{"formula": "Al₇BN₈", "sg": "Cm", "case": "P_{N} defect, chemically ordered alloy, host site 2a with 1 B/3 Al coordination, d_avg = 1.83 Å", "xc": "DD-RSH-CAM", "remark": "this charge state isn't settled", "distance from the P atom to its nearest neighbour, B (charge 0) [Å]": 1.94, "displacement of the P atom from the lattice site (charge 0) [Å]": 0.03, "distance from the P atom to its nearest neighbour, B (charge -2) [Å]": 1.95, "displacement of the P atom from the lattice site (charge -2) [Å]": 0.03}